Calculated properties

r2SCAN+rVV10 run on BaSrPdTiO6 (F-43m) finished: ρ = 6.41 g/cm³, energy relative to the most stable decomposition products = 40 meV atom⁻¹, crystal binding energy relative to isolated atoms = 5.65 eV atom⁻¹
DFT-PBEsol run on tetragonal LiTcP (P4/nmm) finished: cell volume per atom = 15.2 Å^3/atom
r2SCAN+rVV10 run on monoclinic vanadium monosulfide (VS) (P2/c) finished: maximum local moment m_max = 2.31 μB, net magnetization = 0.00 T, lowest energy among non-FM spin configurations, referenced to FM = -314 meV per magnetic atom
DFT-r2SCAN run on tetragonal AgHg2GaS4 (I-42m) finished: bulk modulus K = 63 GPa
r2SCAN+rVV10 run on hexagonal Sr2Mg2CuAs3 (P6_3/mmc) finished: ionisation energy of a hydrogen-like donor = 35.2 meV, hydrogenic donor radius = 13.3 Å, static dielectric constant for point-charge screening = 14.8
DFT-r2SCAN run on Ga7TcSi8O28 (P1) finished: cell volume per atom = 10.9 Å^3/atom
DFT-r2SCAN run on cubic Pt7Ge (Fm-3m) finished: cell volume per atom = 15.3 Å^3/atom
DFT-HSE06 run on orthorhombic Cs2AgI3 (Pnma) finished: calculated minimum direct band gap = 3.83 eV, calculated band gap including spin-orbit coupling = 3.56 eV